{"formula": "fcc Cu", "xc": "GGA-PBEsol", "density of states within about 0.2 eV of the Fermi level [states/eV per atom]": 0.296, "mean Fermi velocity [10⁵ m/s]": 10.96, "shear modulus (Hill average) [GPa]": 58.55, "Young's modulus (Hill average) [GPa]": 157.0, "elastic constant C11 [GPa]": 204.3, "elastic constant C12 [GPa]": 144.5, "experimental value": "shear modulus = 48.3 GPa (293 K, isotropic aggregate), Young's modulus = 130 GPa (fcc), C11 = 168.3 GPa (single crystal, 298 K), C12 = 121 GPa (fcc, single crystal)"}
{"formula": "orthorhombic intermetallic W2CoNi", "sg": "No. 47", "xc": "GGA-PBE", "density of states within about 0.2 eV of the Fermi level [states/eV per atom]": 0.735, "mean Fermi velocity [10⁵ m/s]": 3.735}
{"formula": "Hf3ZrC2N2", "sg": "Pm", "case": "-0.5% uniaxial strain along [001]", "xc": "GGA-PBEsol", "density of states within about 0.2 eV of the Fermi level [states/eV per atom]": 0.246, "energy relative to the unstrained cell [meV/atom]": 0.424, "uniaxial stress, positive in tension [GPa]": -2.259}
{"formula": "PtPdSi2", "sg": "Pmc21", "case": "+1% biaxial strain in the (001) plane", "xc": "GGA-PBE", "density of states within about 0.2 eV of the Fermi level [states/eV per atom]": 0.244}